First-principles data

Within LDA, rhombohedral GeBiSbTe₄ in No. 160 (+2.4% strain applied along the [11̄00] axis) (remark: doubtful: the gap is so narrow that the bands may be crossed or inverted) is found to have a calculated E_g^dir of 0.267 eV. Experiment gives unstrained GeBiSbTe4 (trigonal, R-3m) a band gap of 0.2 eV.